Computed values

| compound | space group | case | functional | remark | result |
|---|---|---|---|---|---|
| diamond-cubic Ge | - | arsenic–vacancy pair (E center) (As(Ge)–V(Ge)), most stable configuration of each charge state | r²SCAN | the spin is unsure | minimum eigenvalue of the elastic dipole tensor P(q = -1), electron chemical potential at the VBM (positive for a defect that expands the host) -10.4 eV; second-largest principal value of the elastic dipole tensor P_ij at q = -1 with the Fermi level at the valence band edge (positive sign for expansion) -10.4 eV; largest principal value of the elastic dipole tensor in charge state -1 with the Fermi level at the VBM (positive for lattice expansion) -1.1 eV |
| wurtzite BeO | P6₃mc | interstitial boron (Bᵢ), lowest-energy structure on the migration pathway | GGA-PBEsol | depends on the cell's size; not checked against measurements | minimum eigenvalue of the elastic dipole tensor P(q = +3), electron chemical potential at the VBM (positive for a defect that expands the host) 0.3 eV; second-largest principal value of the elastic dipole tensor P_ij at q = +3 with the Fermi level at the valence band edge (positive sign for expansion) 3.5 eV; largest principal value of the elastic dipole tensor in charge state +3 with the Fermi level at the VBM (positive for lattice expansion) 22.1 eV |
| wurtzite AlN | P6₃mc | hafnium at the aluminum position next to silicon at the aluminum position (Hf(Al)–Si(Al)), most stable configuration of each charge state | r²SCAN | not checked against measurements | minimum eigenvalue of the elastic dipole tensor P(q = -1), electron chemical potential at the VBM (positive for a defect that expands the host) 7.7 eV; second-largest principal value of the elastic dipole tensor P_ij at q = -1 with the Fermi level at the valence band edge (positive sign for expansion) 18.6 eV; largest principal value of the elastic dipole tensor in charge state -1 with the Fermi level at the VBM (positive for lattice expansion) 22.3 eV |
| alpha-quartz SiO₂ | P3₂21 | carbon at the oxygen position next to interstitial potassium (C(O)–Kᵢ), most stable configuration of each charge state | DD-r²SCAN | the supercell may bias an open shell's anisotropy; not checked against measurements | lowest principal value of the force dipole tensor at defect charge q = 0 (positive when it dilates the crystal) 4.5 eV; intermediate eigenvalue of the elastic dipole tensor in charge state 0 (positive for lattice expansion) 5.1 eV; P_1 in the 0 charge state (elastic dipole principal values ordered P_1 ≥ P_2 ≥ P_3, positive for dilatation of the crystal) 10.4 eV |
| sinoite (Si₂N₂O) | - | carbon at the nitrogen position next to nitrogen on the oxygen site (C(N)–N(O)), most stable configuration of each charge state | r²SCAN | the supercell may bias an open shell's anisotropy; not checked against measurements | minimum eigenvalue of the elastic dipole tensor P(q = -1), electron chemical potential at the VBM (positive for a defect that expands the host) 5.9 eV; second-largest principal value of the elastic dipole tensor P_ij at q = -1 with the Fermi level at the valence band edge (positive sign for expansion) 9.1 eV; largest principal value of the elastic dipole tensor in charge state -1 with the Fermi level at the VBM (positive for lattice expansion) 11.1 eV |
| HfO₂ | Pca2₁ | strontium at the hafnium position next to strontium at the hafnium position (Sr(Hf)–Sr(Hf)), most stable configuration of each charge state | DD-r²SCAN | not checked against measurements | minimum eigenvalue of the elastic dipole tensor P(q = -2), electron chemical potential at the VBM (positive for a defect that expands the host) 31.1 eV; second-largest principal value of the elastic dipole tensor P_ij at q = -2 with the Fermi level at the valence band edge (positive sign for expansion) 44.2 eV; largest principal value of the elastic dipole tensor in charge state -2 with the Fermi level at the VBM (positive for lattice expansion) 54.7 eV |
| 4H-SiC | P6₃mc | sulfur at the carbon position next to titanium at the silicon position (S(C)–Ti(Si)), most stable configuration of each charge state | r²SCAN | not checked against measurements | minimum eigenvalue of the elastic dipole tensor P(q = +2), electron chemical potential at the VBM (positive for a defect that expands the host) 1.8 eV; second-largest principal value of the elastic dipole tensor P_ij at q = +2 with the Fermi level at the valence band edge (positive sign for expansion) 28.4 eV; largest principal value of the elastic dipole tensor in charge state +2 with the Fermi level at the VBM (positive for lattice expansion) 28.4 eV |
| rutile GeO2 | P42/mnm | Ga on Ge's site next to a vacancy of O, in its lowest form at each charge | r²SCAN | not checked against measurements | minimum eigenvalue of the elastic dipole tensor P(q = +1), electron chemical potential at the VBM (positive for a defect that expands the host) -0.8 eV; second-largest principal value of the elastic dipole tensor P_ij at q = +1 with the Fermi level at the valence band edge (positive sign for expansion) 7.9 eV; largest principal value of the elastic dipole tensor in charge state +1 with the Fermi level at the VBM (positive for lattice expansion) 11.6 eV |
| alpha-Al₂O₃ | - | germanium at the aluminum position next to interstitial oxygen (Ge(Al)–Oᵢ), most stable configuration of each charge state | HSE | the pair may not be bound; not checked against measurements | minimum eigenvalue of the elastic dipole tensor P(q = +1), electron chemical potential at the VBM (positive for a defect that expands the host) 10.8 eV; second-largest principal value of the elastic dipole tensor P_ij at q = +1 with the Fermi level at the valence band edge (positive sign for expansion) 14.9 eV; largest principal value of the elastic dipole tensor in charge state +1 with the Fermi level at the VBM (positive for lattice expansion) 19.7 eV |
| alpha-GaN | - | germanium at the gallium position next to manganese at the gallium position (Ge(Ga)–Mn(Ga)), most stable configuration of each charge state | r²SCAN | not checked against measurements | minimum eigenvalue of the elastic dipole tensor P(q = +1), electron chemical potential at the VBM (positive for a defect that expands the host) -5.3 eV; second-largest principal value of the elastic dipole tensor P_ij at q = +1 with the Fermi level at the valence band edge (positive sign for expansion) 3.4 eV; largest principal value of the elastic dipole tensor in charge state +1 with the Fermi level at the VBM (positive for lattice expansion) 4.7 eV |
| cubic Sc₂O₃ | Ia3̄ | aluminum at the scandium position next to a scandium vacancy (Al(Sc)–V(Sc)), lowest-energy structure on the migration pathway | GGA-PBEsol | a rival form or path lies close; the pair may not be bound; not checked against measurements | minimum eigenvalue of the elastic dipole tensor P(q = -3), electron chemical potential at the VBM (positive for a defect that expands the host) 0.4 eV; second-largest principal value of the elastic dipole tensor P_ij at q = -3 with the Fermi level at the valence band edge (positive sign for expansion) 1.6 eV; largest principal value of the elastic dipole tensor in charge state -3 with the Fermi level at the VBM (positive for lattice expansion) 6.5 eV |
| zinc-blende InP | F4̄3m | chromium at the indium position (Cr(In)), most stable configuration of each charge state | DD-r²SCAN | - | minimum eigenvalue of the elastic dipole tensor P(q = -1), electron chemical potential at the VBM (positive for a defect that expands the host) -6.4 eV; second-largest principal value of the elastic dipole tensor P_ij at q = -1 with the Fermi level at the valence band edge (positive sign for expansion) -2.2 eV; largest principal value of the elastic dipole tensor in charge state -1 with the Fermi level at the VBM (positive for lattice expansion) -2.2 eV |
| HfSiO₄ | I4₁/amd | lanthanum at the hafnium position next to an oxygen vacancy (La(Hf)–V(O)), most stable configuration of each charge state | r²SCAN | not checked against measurements | minimum eigenvalue of the elastic dipole tensor P(q = +1), electron chemical potential at the VBM (positive for a defect that expands the host) 16.0 eV; second-largest principal value of the elastic dipole tensor P_ij at q = +1 with the Fermi level at the valence band edge (positive sign for expansion) 17.2 eV; largest principal value of the elastic dipole tensor in charge state +1 with the Fermi level at the VBM (positive for lattice expansion) 29.2 eV |
| m-ZrO₂ | - | niobium at the zirconium position next to interstitial oxygen (Nb(Zr)–Oᵢ), most stable configuration of each charge state | HSE | the supercell may bias an open shell's anisotropy; not checked against measurements | minimum eigenvalue of the elastic dipole tensor P(q = -2), electron chemical potential at the VBM (positive for a defect that expands the host) -5.0 eV; second-largest principal value of the elastic dipole tensor P_ij at q = -2 with the Fermi level at the valence band edge (positive sign for expansion) -0.1 eV; largest principal value of the elastic dipole tensor in charge state -2 with the Fermi level at the VBM (positive for lattice expansion) 4.0 eV |
| rock-salt MgO | - | sodium at the magnesium position next to titanium at the magnesium position (Na(Mg)–Ti(Mg)), most stable configuration of each charge state | HSE | not checked against measurements | minimum eigenvalue of the elastic dipole tensor P(q = +1), electron chemical potential at the VBM (positive for a defect that expands the host) 4.3 eV; second-largest principal value of the elastic dipole tensor P_ij at q = +1 with the Fermi level at the valence band edge (positive sign for expansion) 6.2 eV; largest principal value of the elastic dipole tensor in charge state +1 with the Fermi level at the VBM (positive for lattice expansion) 6.5 eV |
| CaF2 | Fm-3m | interstitial S, in the lowest form on its migration path | GGA-PBEsol | a rival form or path lies close; not checked against measurements | minimum eigenvalue of the elastic dipole tensor P(q = +2), electron chemical potential at the VBM (positive for a defect that expands the host) 15.3 eV; second-largest principal value of the elastic dipole tensor P_ij at q = +2 with the Fermi level at the valence band edge (positive sign for expansion) 15.3 eV; largest principal value of the elastic dipole tensor in charge state +2 with the Fermi level at the VBM (positive for lattice expansion) 16.9 eV |
| cubic GaAs | - | copper at the gallium position next to silicon at the gallium position (Cu(Ga)–Si(Ga)), most stable configuration of each charge state | DD-r²SCAN | - | minimum eigenvalue of the elastic dipole tensor P(q = -1), electron chemical potential at the VBM (positive for a defect that expands the host) -4.1 eV; second-largest principal value of the elastic dipole tensor P_ij at q = -1 with the Fermi level at the valence band edge (positive sign for expansion) -3.8 eV; largest principal value of the elastic dipole tensor in charge state -1 with the Fermi level at the VBM (positive for lattice expansion) -3.8 eV |
| c-BN | - | beryllium at the boron position next to oxygen at the nitrogen position (Be(B)–O(N)), most stable configuration of each charge state | HSE | not checked against measurements | lowest principal value of the force dipole tensor at defect charge q = 0 (positive when it dilates the crystal) 4.7 eV; intermediate eigenvalue of the elastic dipole tensor in charge state 0 (positive for lattice expansion) 6.2 eV; P_1 in the 0 charge state (elastic dipole principal values ordered P_1 ≥ P_2 ≥ P_3, positive for dilatation of the crystal) 6.2 eV |
| diamond (C) | - | substitutional nitrogen impurity next to a substitutional sulfur impurity (N(C)–S(C)), most stable configuration of each charge state | DD-r²SCAN | - | minimum eigenvalue of the elastic dipole tensor P(q = +2), electron chemical potential at the VBM (positive for a defect that expands the host) 19.6 eV; second-largest principal value of the elastic dipole tensor P_ij at q = +2 with the Fermi level at the valence band edge (positive sign for expansion) 19.6 eV; largest principal value of the elastic dipole tensor in charge state +2 with the Fermi level at the VBM (positive for lattice expansion) 37.9 eV |
| hexagonal La₂O₃ | - | aluminum at the lanthanum position next to silicon at the lanthanum position (Al(La)–Si(La)), most stable configuration of each charge state | DD-r²SCAN | depends on the cell's size; not checked against measurements | minimum eigenvalue of the elastic dipole tensor P(q = -1), electron chemical potential at the VBM (positive for a defect that expands the host) -9.2 eV; second-largest principal value of the elastic dipole tensor P_ij at q = -1 with the Fermi level at the valence band edge (positive sign for expansion) -1.7 eV; largest principal value of the elastic dipole tensor in charge state -1 with the Fermi level at the VBM (positive for lattice expansion) 5.5 eV |
| cubic Y2O3 | Ia-3 | Al on Y's site next to Hf on Y's site, in its lowest form at each charge | DD-r²SCAN | not checked against measurements | minimum eigenvalue of the elastic dipole tensor P(q = +1), electron chemical potential at the VBM (positive for a defect that expands the host) -26.3 eV; second-largest principal value of the elastic dipole tensor P_ij at q = +1 with the Fermi level at the valence band edge (positive sign for expansion) -13.3 eV; largest principal value of the elastic dipole tensor in charge state +1 with the Fermi level at the VBM (positive for lattice expansion) -9.0 eV |